TaMnSe5 in P21/m, spins ferromagnetic | r²SCAN+rVV10 | lattice parameter along the a axis: 9.151 Å | b lattice parameter: 3.542 Å | lattice constant c: 10.48 Å | ρ: 6.819 g/cm3 | mean nearest-neighbour (NN) spacing: 2.513 Å | β angle of the conventional unit cell: 115.3 °
MgFeC2O6 in No. 148 | DFT (r2SCAN) | lattice parameter along the a axis: 4.666 Å | lattice constant c: 14.97 Å | ρ: 3.533 g/cm3 | mean nearest-neighbour (NN) spacing: 1.455 Å; vs experimental value: MgFeC2O6 (pistomesite, R-3c): density 3.5 g/cm³
HfNb2P in Cmcm, +3% biaxial strain in the (001) plane | DFT (r2SCAN) | lattice parameter along the a axis: 3.610 Å | b lattice parameter: 10.19 Å | lattice constant c: 7.838 Å | ρ: 9.108 g/cm3 | mean nearest-neighbour (NN) spacing: 2.624 Å | shortest center-to-vertex distance in the Nb coordination polyhedron: 2.561 Å
Sr2RhZnN in No. 123 | DFT (PBEsol) | lattice parameter along the a axis: 5.320 Å | lattice constant c: 3.778 Å | ρ: 5.552 g/cm3 | mean nearest-neighbour (NN) spacing: 2.472 Å